First-principles data

We ran PBEsol on ordered Sn0.125Ge0.875 in R3, rhombohedral and found that its density of states within about 0.4 eV of the Fermi energy is 0.263 states/eV per atom. When carbon incorporated on the arsenic sublattice (C_{As}) (site 3 of 5) in ordered In0.5Ga0.5P0.375As0.625 in Pm, monoclinic (1 in every 10 substituted) is calculated with r²SCAN, the unit-cell parameter a is 9.716 Å, the lattice parameter b is 3.988 Å, the c-axis length is 9.755 Å, the mean dopant–neighbour distance over the 4 closest atoms is 2.199 Å and the change in cell volume per atom is -3.512 %. When ScCoPdZn in F-43m, cubic is calculated with HSE06, the density of states within about 0.4 eV of the Fermi energy is 0.314 states/eV per atom. We ran r²SCAN on PdRhSe3(10-10) surface in R-3, rhombohedral (slab thickness = 7.3 Å) and found that its surface formation energy is 0.7 J/m^2. We ran MS-PBEl on Zr3AgZn2 in P4/mmm, tetragonal and found that its density of states within about 0.4 eV of the Fermi energy is 0.849 states/eV per atom. We ran PET-OMat-S+D3(BJ) (machine-learned potential) on GdSI in Pmmn, orthorhombic and found that its volume per atom is 34 Å³ per atom. When aluminum incorporated on the silicon sublattice (Al_{Si}) (site 3 of 4) in ordered Sn0.5Ge0.5Si2N4 in Pm, monoclinic (1 in every 8 substituted) is calculated with HSE06, the theoretical largest energy gap near the Fermi level is 3.433 eV, the theoretical energy separation between the highest filled and lowest empty states is 0.000 eV, the cell spin magnetic moment is 0.998 μ_B and the largest single-site spin moment (m_max) is 0.283 μ_B. We ran r²SCAN on Ga2Al3BAs6 in Cm, monoclinic and found that its unit-cell parameter a is 20.32 Å, its lattice parameter b is 3.908 Å, its c-axis length is 6.801 Å, its density is 4.433 g/cm^3, its ⟨dNN⟩ is 2.331 Å and its conventional unit-cell parameter β is 109.2 degrees. We ran HSE06 on a neutral hafnium vacancy defect (Vac_{Hf}) in HfAuAg in I4mm, tetragonal (supercell size: 27 atoms, reference: pure elements) (remark: doubtful: it includes the strain energy of another functional's geometry) and found that its defect formation enthalpy ΔHf is 0.7 eV. When Ti2WAl(110) surface in P4/mmm, tetragonal (slab thickness = 11.4 Å) is calculated with PBEsol, the theoretical bandgap energy is 0.0 eV. We ran PBEsol on a neutral phosphorus vacancy defect (Vac_{P}) (site 2 of 4) in Ga3Al3P4As2 in Cm, monoclinic (supercell size: 36 atoms, reference: pure elements) and found that its defect formation enthalpy ΔHf is 3.8 eV. When a (0001) film of NbCo3 (about 14 Å thick, with Cu for the outermost Co) is calculated with PBEsol, the work function Φ is 4.9 eV.